Simulation summary

At the rev-vdW-DF2 level, Ru(Me-amd)2 adsorbed on Ru(0001) (Me-amd: N,N'-dimethylacetamidinate) shows a Bader charge on the adsorbate (net) of -0.75 e, a work function change upon adsorption at one adsorbate per 1.59 nm² of -1.35 eV and a highest harmonic wavenumber of the adsorbate of 3034 cm^-1.

According to r2SCAN + T-matrix and Boltzmann transport, C on Ge's site in zinc-blende GeSi (F-43m) (ordered model, neutral) (remark: this method missed its lab check; the real, disordered material conducts heat much less well) has a critical defect concentration for a 10% drop in κ_L at room temperature of 1.1e+19 cm⁻³ and a critical defect concentration for a 50% drop in κ_L at room temperature of 1.6e+20 cm⁻³.

According to PBEsol + Landauer transport, O at the asymmetric 61.9° grain boundary (1 -5 5)/(-7 -1 1) (Σ17) in bcc Mo (lowest arrangement found, 2.82 solute atoms per nm²) (remark: the same calculation in r2SCAN missed its lab check on pure metals' clean boundaries; the solute changed the boundary's structure; a lower structure may exist) has a solute-induced increase in specific grain boundary resistance of 0.186 fΩ m², a specific resistance of 1.08 fΩ m², an average probability that an electron coming from the (1 -5 5) grain is reflected of 56.3 %, an average probability that an electron coming from the (-7 -1 1) grain is reflected of 58.5 % and a Landauer conductance per unit area of 0.5295 ×10¹⁵ S/m².

According to PBEsol on rescaled r2SCAN geometries, an additional H atom in a-Ti60Ni40 (mean over cells, without zero-point energy) (remark: the same calculation in r2SCAN missed its lab check on diffusion barriers; a learned potential made the glass) has a solution energy E_s per dissolved atom at the energetically preferred site, from H2 gas of -0.89 eV.